First-principles data

- stack of SiO2 on the polar faces of 4H-SiC (model 3), interface 2, the C face, (000-1), of 4H-SiC against SiO2: TASK (remark: one small model of the interface; the same calculation in HSE06 missed its lab check) valence band offset (VBM of 4H-SiC less that of amorphous SiO2) 2.43 eV, conduction band offset (CBM of amorphous SiO2 less that of 4H-SiC) 3.11 eV
- a stack of HfO2/SiO2 on Si0.75Ge0.25(001) strained to Si, interface 3, the second interface of SiO2 with HfO2: r2SCAN (remark: one small model of the interface; the alloy is an ordered stand-in; the same calculation in HSE06 missed its lab check) valence band offset (VBM of amorphous SiO2 less that of amorphous HfO2) -0.56 eV, conduction band offset (CBM of amorphous HfO2 less that of amorphous SiO2) -1.36 eV